Calculated properties

Task: estimate the HISS result for interstitial H in amorphous In-Ga-Zn-O with an In:Ga:Zn atomic ratio of 1:4:1 (174-atom sample no. 3, Fermi level at the conduction band minimum, against ½H2) (remark: a learned potential made the glass; the activation energy is too high, to judge by measurements).
Answer: lowest formation energy plus long-range migration barrier (charge +1) 1.36 eV

Task: estimate the HSE06 hybrid DFT result for polar orthorhombic (Pca21) HfO2 with N on 1.56% of the anion sites and F on 1.56% of the anion sites (stress-free, Hf32O62NF cell, single domain, axis 1 the long one and 3 along the polarization as counted from fluorite) (remark: not checked against measurements).
Answer: piezoelectric constant e33 -1.18 C/m², piezoelectric constant e31 -1.81 C/m², piezoelectric constant e32 -1.37 C/m², piezoelectric constant e15 -0.31 C/m² and piezoelectric constant e24 0.52 C/m²

Q: What does r2SCAN+rVV10 give for rock-salt AlN co-doped with 8.33 at.% Mg and 8.33 at.% Hf (cation basis) (stress-free, one quasi-random Al40Mg4Hf4N48 cell)?
A: The effective coordination number of Al is 5.9, the mean bond length of Al is 2.038 Å, the effective coordination number of Hf is 5.9, the mean bond length of Hf is 2.128 Å, the effective coordination number of Mg is 5.9 and the mean bond length of Mg is 2.125 Å.

Q: What does r2SCAN+rVV10 give for a freestanding (111)-oriented nonpolar Pbcn HfO2 thin film with a thickness of 8 cation layers (indexed on a 4.9 × 5.7 × 5.2 Å cell, bare) (remark: not checked against measurements)?
A: The mean bond length of O bound to 2 cations (at the surface) is 1.98 Å, the mean Bader charge of O bound to 2 cations (at the surface) is -1.26 e, the mean bond length of O bound to 3 cations (at the surface) is 2.12 Å and the mean Bader charge of O bound to 3 cations (at the surface) is -1.35 e.